{"compound": "amorphous phase of InGaZnO4 (270 K/ps quench)", "system": "Ga atom (bonded to 4 O; 3.95 Å from the defect) at interstitial H (charge -1; as a hydroxyl; nearest metals Zn at 2.5 Å, In at 2.7 Å, Ga at 2.9 Å, In at 3.0 Å and In at 3.0 Å)", "method": "DFT-r2SCAN", "remark": "such values missed their lab check; a learned potential made the glass; it may ionize in a larger cell; metals trap two of the electrons, and in HSE06 such forms are almost never as stable as charge +1", "gallium-71 quadrupolar coupling C_Q [MHz]": 16.5, "EFG tensor asymmetry": 0.36}
{"compound": "amorphous phase of In-Ga-Zn-O with 2:2:1 cation stoichiometry", "system": "Ga atom (bonded to 4 O at 1.84 to 1.87 Å), defect-free, quenched sample 4", "method": "HSE06 on r²SCAN geometries", "remark": "such values missed their lab check; a learned potential made the glass", "gallium-71 quadrupolar coupling C_Q [MHz]": -10.1}
{"compound": "amorphous In-Ga-Zn oxide (In:Ga:Zn = 3:2:1)", "system": "Ga atom (bonded to 4 O; 3.39 Å from the defect) at an O vacancy (charge 0; the missing O was bonded to 2 In and 1 Zn; nearest metals In at 1.6 Å, In at 2.3 Å, Ga at 2.8 Å, Zn at 2.9 Å and Ga at 3.4 Å)", "method": "HSE06 on r²SCAN geometries", "remark": "such values missed their lab check; a learned potential made the glass", "gallium-71 quadrupolar coupling C_Q [MHz]": 9.3}
{"compound": "amorphous In-Ga-Zn oxide (In:Ga:Zn = 4:2:3)", "system": "Ga atom (bonded to 5 O at 1.86 to 2.07 Å), defect-free, quenched sample 2", "method": "DFT-r2SCAN", "remark": "such values missed their lab check; a learned potential made the glass", "gallium-71 quadrupolar coupling C_Q [MHz]": -10.7, "EFG tensor asymmetry": 0.80}
{"compound": "amorphous phase of In-Ga-Zn-O with 5:1:6 cation stoichiometry", "system": "Ga atom (bonded to 5 O; 3.58 Å from the defect) at an O vacancy holding one H (charge -1; as H on metal; the missing O was bonded to 3 In; nearest metals In at 1.9 Å, In at 2.2 Å, In at 2.4 Å, In at 2.5 Å and Ga at 3.6 Å)", "method": "HSE06 on r²SCAN geometries", "remark": "such values missed their lab check; a learned potential made the glass; it may ionize in a larger cell; metals trap two of the electrons, and in HSE06 such forms are almost never as stable as charge +1; includes a lasting rearrangement of the glass", "gallium-71 quadrupolar coupling C_Q [MHz]": -26.3}
{"compound": "amorphous Ga-Zn-O with Ga:Zn = 1:1", "system": "Ga atom (bonded to 4 O; 3.63 Å from the defect) at interstitial H (charge -1; as a hydroxyl; nearest metals Ga at 2.4 Å, Zn at 2.4 Å, Zn at 2.7 Å, Zn at 3.1 Å and Zn at 3.2 Å)", "method": "DFT-r2SCAN", "remark": "such values missed their lab check; a learned potential made the glass; metals trap two of the electrons, and in HSE06 such forms are almost never as stable as charge +1; includes a lasting rearrangement of the glass", "gallium-71 quadrupolar coupling C_Q [MHz]": 16.2, "EFG tensor asymmetry": 0.63}
{"compound": "amorphous In-Ga-O with In:Ga = 1:1", "system": "Ga atom (bonded to 4 O; 3.52 Å from the defect) at interstitial H (charge +1; as a hydroxyl; nearest metals In at 2.6 Å, Ga at 2.8 Å, In at 2.8 Å, Ga at 3.0 Å and Ga at 3.0 Å)", "method": "DFT-r2SCAN", "remark": "such values missed their lab check; a learned potential made the glass", "gallium-71 quadrupolar coupling C_Q [MHz]": 18.2, "EFG tensor asymmetry": 0.52}
{"compound": "Ga2O3 (amorphous)", "system": "Ga atom (bonded to 4 O; 3.09 Å from the defect) at an O vacancy holding one H (charge +1; as H on metal; the missing O was bonded to 3 Ga; nearest metals Ga at 1.8 Å, Ga at 1.8 Å, Ga at 2.6 Å, Ga at 3.1 Å and Ga at 3.4 Å)", "method": "HSE06 on r²SCAN geometries", "remark": "such values missed their lab check; a learned potential made the glass", "gallium-71 quadrupolar coupling C_Q [MHz]": -13.5}
{"compound": "amorphous Ga-Zn-O with Ga:Zn = 5:1", "system": "Ga atom (bonded to 4 O at 1.81 to 1.88 Å), defect-free, quenched sample 1", "method": "DFT-r2SCAN", "remark": "such values missed their lab check; a learned potential made the glass", "gallium-71 quadrupolar coupling C_Q [MHz]": -10.4, "EFG tensor asymmetry": 0.64}
{"compound": "amorphous phase of In-Ga-Zn-O with 1:4:1 cation stoichiometry", "system": "Ga atom (bonded to 4 O; 3.21 Å from the defect) at interstitial H (charge +1; as a hydroxyl; nearest metals Ga at 2.5 Å, In at 2.7 Å, Ga at 2.8 Å, In at 3.1 Å and Ga at 3.2 Å)", "method": "LAK on r²SCAN geometries", "remark": "such values missed their lab check; a learned potential made the glass; the sign means little, as η is near 1", "gallium-71 quadrupolar coupling C_Q [MHz]": -14.2}
{"compound": "amorphous phase of In-Ga-Zn-O with 4:1:1 cation stoichiometry", "system": "Ga atom (bonded to 5 O; 3.91 Å from the defect) at an O vacancy holding two H (charge 0; as two H on metals; the missing O was bonded to 3 In and 1 Ga; nearest metals In at 2.2 Å, In at 2.2 Å, In at 2.2 Å, Ga at 2.3 Å and In at 3.1 Å)", "method": "HSE06 on r²SCAN geometries", "remark": "such values missed their lab check; a learned potential made the glass", "gallium-71 quadrupolar coupling C_Q [MHz]": 7.0}
{"compound": "amorphous phase of In-Ga-Zn-O with 1:3:2 cation stoichiometry", "system": "Ga atom (bonded to 4 O; 3.08 Å from the defect) at an O vacancy holding one H (charge -1; as H on metal; the missing O was bonded to 2 Ga and 1 Zn; nearest metals Zn at 1.9 Å, Ga at 2.0 Å, Ga at 2.7 Å, Ga at 3.2 Å and In at 3.4 Å)", "method": "DFT-r2SCAN", "remark": "such values missed their lab check; a learned potential made the glass; metals trap two of the electrons, and in HSE06 such forms are almost never as stable as charge +1", "gallium-71 quadrupolar coupling C_Q [MHz]": 28.6, "EFG tensor asymmetry": 0.17}
{"compound": "amorphous phase of In-Ga-Zn-O with 1:2:1 cation stoichiometry", "system": "Ga atom (bonded to 4 O; 3.41 Å from the defect) at an O vacancy (charge 0; the missing O was bonded to 3 In; nearest metals In at 1.8 Å, In at 2.0 Å, In at 2.6 Å, Ga at 3.4 Å and Ga at 4.0 Å)", "method": "DFT-r2SCAN", "remark": "such values missed their lab check; a learned potential made the glass; includes a lasting rearrangement of the glass", "gallium-71 quadrupolar coupling C_Q [MHz]": -13.1, "EFG tensor asymmetry": 0.54}
{"compound": "amorphous phase of In-Ga-Zn-O with 2:1:1 cation stoichiometry", "system": "Ga atom (bonded to 4 O at 1.81 to 1.91 Å), defect-free, quenched sample 1", "method": "DFT-r2SCAN", "remark": "such values missed their lab check; a learned potential made the glass", "gallium-71 quadrupolar coupling C_Q [MHz]": 17.0, "EFG tensor asymmetry": 0.76}
{"compound": "amorphous phase of In-Ga-Zn-O with 1:3:6 cation stoichiometry", "system": "Ga atom (bonded to 4 O; 2.78 Å from the defect) at an O vacancy (charge +2; the missing O was bonded to 1 Ga and 2 Zn; nearest metals Zn at 1.9 Å, Ga at 2.4 Å, Zn at 2.5 Å, Ga at 2.8 Å and Zn at 3.6 Å)", "method": "HSE06 on r²SCAN geometries", "remark": "such values missed their lab check; a learned potential made the glass", "gallium-71 quadrupolar coupling C_Q [MHz]": 11.1}
{"compound": "amorphous In-Ga-O with In:Ga = 1:5", "system": "Ga atom (bonded to 5 O at 1.90 to 1.98 Å), defect-free, quenched sample 1", "method": "LAK on r²SCAN geometries", "remark": "such values missed their lab check; a learned potential made the glass", "gallium-71 quadrupolar coupling C_Q [MHz]": 13.7}